Calculated properties

Formula	Symmetry	Case	Method	Remark	Result
tetragonal yttrium oxide fluoride	P4/nmm	neutral vacancy on the F sublattice, fluorine-rich environment	r²SCAN	-	unrelaxed formation energy 6.86 eV; change of net moment 1 μB
Mo6Co6C	Fd-3m	neutral C vacancy, C-rich	r²SCAN	-	unrelaxed formation energy 2.43 eV; change of net moment 0.9 μB
2H delafossite YCuO2	-	neutral vacancy on the Cu sublattice, copper-rich environment	r²SCAN	-	unrelaxed formation energy 2.25 eV
BaCu8P4	I4/m	neutral vacancy on the P sublattice, phosphorus-rich environment	r²SCAN	-	unrelaxed formation energy 2.19 eV; change of net moment 0.0 μB
Ni2GeSi	Pmn21	neutral Ge vacancy, Ge-rich	r²SCAN	-	unrelaxed formation energy 1.74 eV; change of net moment 0.0 μB
Y3Sc2Al3O12	Ia-3d	neutral Y vacancy, Y-rich	r²SCAN	-	unrelaxed formation energy 16.18 eV; change of net moment 3 μB
EuPt2Si2	P4/nmm	neutral vacancy on the Eu sublattice, europium-rich environment	r²SCAN	-	unrelaxed formation energy 4.19 eV; change of net moment 7 μB
KNaGdTaO5	P4/nmm	neutral O vacancy, site 8j at 0.02 0.02 0.67, O-rich	r²SCAN	-	unrelaxed formation energy 6.46 eV; change of net moment 0.0 μB
MoZn6	Fm-3m	neutral vacancy on the Mo sublattice, molybdenum-rich environment	r²SCAN	ends as Zn on Mo's site beside a vacancy of Zn	unrelaxed formation energy 1.99 eV
BiIrS	P213	neutral vacancy on the Ir sublattice, iridium-rich environment	r²SCAN	-	unrelaxed formation energy 2.36 eV
Li2CdPb	Fm-3m	neutral vacancy on the Cd sublattice, cadmium-rich environment	r²SCAN	-	unrelaxed formation energy 0.59 eV
CaCu3Ti4O12	Im-3	neutral O vacancy, O-rich	r²SCAN	-	unrelaxed formation energy 4.96 eV
Heusler Co2FeGe	Fm-3m	neutral vacancy on the Fe sublattice, iron-rich environment	r²SCAN	-	unrelaxed formation energy 1.46 eV; change of net moment -8 μB
BiOSe	I4/mmm	neutral vacancy on the O sublattice, oxygen-rich environment	r²SCAN	-	unrelaxed formation energy 3.50 eV; change of net moment 0.0 μB
LiZn(CO3)(OH)	Pmn21	neutral vacancy on the H sublattice, hydrogen-rich environment	r²SCAN	-	unrelaxed formation energy 3.18 eV; change of net moment 1 μB
ordered In0.875Al0.125Sb	F-43m	neutral vacancy on the Al sublattice, aluminum-rich environment	r²SCAN+rVV10	-	unrelaxed formation energy 2.92 eV